## InGaZnO₄ in the amorphous phase, Ga atom (bonded to 4 O; 2.75 Å from the defect) at an O vacancy holding two H (charge 0; as two H on metals; the missing O was bonded to 1 In, 1 Ga and 1 Zn; nearest metals Ga at 1.9 Å, Zn at 2.3 Å, In at 2.5 Å, Ga at 2.8 Å and Ga at 3.1 Å)
LAK on r2SCAN geometries results
remark: such values missed their lab check; a learned potential made the glass; includes a lasting rearrangement of the glass
⁷¹Ga NMR quadrupolar coupling parameter C_Q: -17.2 MHz